DFT results

Zn incorporated on the Ga sublattice (next to 4 P) in Ga3P2Sb (P3m1, no. 156) (Zn doping level: 16.7%) was studied in DFT-PBE, where its DOS within ~0.4 eV of E_F equals 0.166 states/eV per atom.